DFT results

| Formula | Case | Theory | Remark | Result |
|---|---|---|---|---|
| an O vacancy with added N near the interface of amorphous SiO2 on amorphous InGaZnO4 | 3.3 Å into the amorphous InGaZnO4 from interface 1 | DFT (r2SCAN) | one site in one model; one charge is only metastable; the glass itself may hold the carrier; the passivant doesn't stay bonded at the defect; includes a wider rearrangement of the stack; an unsure charge correction; its depth differs with its charge; the same calculation in HSE06 missed its lab check | Fermi level above the amorphous InGaZnO4 VBM at which charge states +4 and +3 have equal formation energy 1.57 eV |
| defect complex of an oxygen vacancy and an added nitrogen atom near the a-Al2O3/a-InGaZnO4 heterointerface | at a depth of 1.2 Å in amorphous Al2O3 from interface 1 | HISS | one site in one model; a metastable level in HSE06; the glass itself may hold the carrier; includes a wider rearrangement of the stack; the same calculation in HSE06 missed its lab check | Fermi level above the amorphous InGaZnO4 VBM at which charge states +1 and 0 have equal formation energy 0.93 eV |